Within transition-state theory on optB88-vdW//r²SCAN+rVV10 (no better than guessing on published processes), the initial uptake of tetrakis(dimethylamido)zirconium after the inhibitor (dimethylamino)trimethylsilane (100 Pa; a full layer wherever it stays) on bare TiN(100) versus hydroxylated monoclinic ZrO2(-111), with 4.5 bridging OH per nm² (precursor at 10 Pa) (remark: r2SCAN+rVV10 missed its lab check on sticking probabilities; first steps on ideal surfaces, not a film's selectivity; this approach missed its lab check on selectivity) is found to have a log₁₀ of the uptake-rate ratio of TiN(100) to ZrO2 at 150 °C of 45.3.